Sn₄GeSeTe₄ (space group Cm, monoclinic), neutral point defect Se_{Sn} (site 4 of 4), 30-atom cell, from the pure elements by PET-MAD-S 1.6 (machine-learned potential) (remark: doubtful) → E_f 1.36 eV
SnGe₅Si₂ (space group P3m1, trigonal), neutral point defect Si_{Ge} (site 5 of 5), 32-atom cell, from the pure elements by SevenNet-l3i5 (machine-learned potential) → E_f 0.26 eV
CdZnSn₂O₆ (space group R3, rhombohedral), neutral point defect V_{Zn}, 40-atom cell, from the pure elements by MACE-MPA-0+D3(BJ) (machine-learned potential) → E_f 4.90 eV
Sc₅InN₆ (space group P-3m1, trigonal), neutral point defect V_{Sc} (site 1 of 3), 36-atom cell, from the pure elements by PBEsol (remark: doubtful) → E_f 9.70 eV
Ba₂ScTaO₆ (space group P4/mmm, tetragonal), neutral point defect V_{O} (next to 2 Sc), 30-atom cell, from the pure elements by MACE-MPA-0+D3(BJ) (machine-learned potential) → E_f 5.59 eV
bismuth oxyselenide (Bi₂O₂Se) (space group I4/mmm, tetragonal), neutral point defect V_{Se}, 25-atom cell, from the pure elements by PBE → E_f 2.52 eV
BiSbSeTe₂ (space group P1, triclinic), neutral point defect Sb_{Bi} (next to 4 Se and 2 Te), 30-atom cell, from the pure elements by PBE (remark: doubtful: it includes the strain energy of another functional's geometry) → E_f 0.27 eV
Si2GeSn (space group P-4m2), neutral Li interstitial, 32-atom cell, from the pure elements by BLYP (remark: doubtful: it includes the strain energy of another functional's geometry) → E_f 0.52 eV
TaWN₂ (space group Imm2, orthorhombic), neutral point defect W_{Ta}, 32-atom cell, from the pure elements by PBE → E_f 2.29 eV
MgZnO2 (space group R-3m), neutral Mg-on-Zn antisite, 64-atom cell, from the pure elements by r²SCAN → E_f -2.90 eV
In2Ga5AlN8 (space group Pm), neutral N vacancy (site 8 of 8), 32-atom cell, from the pure elements by PBE → E_f 3.44 eV
GeSi₃ (space group R-3, rhombohedral), neutral point defect V_{Si}, 32-atom cell, Ge-rich by PBE → E_f 1.71 eV
Zn₄SnSiO₈ (space group I-4, tetragonal), neutral point defect Cuᵢ, 28-atom cell, from the pure elements by PBE (remark: doubtful: it includes the strain energy of another functional's geometry) → E_f 2.88 eV
CdZn4O5 (space group Cm), neutral Zn vacancy (site 2 of 4), 30-atom cell, from the pure elements by LDA (remark: doubtful: it includes the strain energy of another functional's geometry) → E_f 6.27 eV
Pt₂Se₃Te, neutral point defect Te_{Pt} (next to 3 Se and 3 Te) in a sheet, 24-atom cell, from the pure elements by PBE → E_f 1.51 eV
Hf₈N₅ (space group P-4m2, tetragonal), neutral point defect V_{N} (site 1 of 4), 26-atom cell, Hf-rich by AM05 (remark: doubtful: it includes the strain energy of another functional's geometry) → E_f 0.14 eV
WMo₃Te₈ (space group P-6m2, hexagonal), neutral point defect V_{Te} (site 1 of 4), 36-atom cell, from the pure elements by rVV10 → E_f 2.09 eV
ZrTiAl₂Sb₂ (space group F222, orthorhombic), neutral point defect V_{Zr}, 36-atom cell, from the pure elements by r²SCAN (remark: doubtful: it includes the strain energy of another functional's geometry) → E_f 3.12 eV
Ga₆P₂AsSb₃ (space group Pm, monoclinic), neutral point defect As_{P} (site 1 of 2), 24-atom cell, from the pure elements by LDA (remark: doubtful: it includes the strain energy of another functional's geometry) → E_f 0.00 eV
Ni3Zn2Al (space group P4/mmm), neutral Ni vacancy (14-fold site), 24-atom cell, from the pure elements by PBE → E_f 1.09 eV
rhombohedral lanthanum oxyfluoride (space group R-3m, rhombohedral), neutral point defect Cuᵢ, 24-atom cell, from the pure elements by PBEsol → E_f 4.24 eV
SnSiGe₂ (space group P3m1, trigonal), neutral point defect V_{Sn}, 36-atom cell, from the pure elements by r²SCAN (remark: doubtful: it includes the strain energy of another functional's geometry) → E_f 3.03 eV
Na2SrCdSb2 (space group Pmc21), neutral Cd vacancy, 24-atom cell, from the pure elements by r²SCAN → E_f 1.98 eV
Ga₂Al₃Sb₄As (space group Cm, monoclinic), neutral point defect Alᵢ, 30-atom cell, from the pure elements by SevenNet-0 (machine-learned potential) → E_f 1.16 eV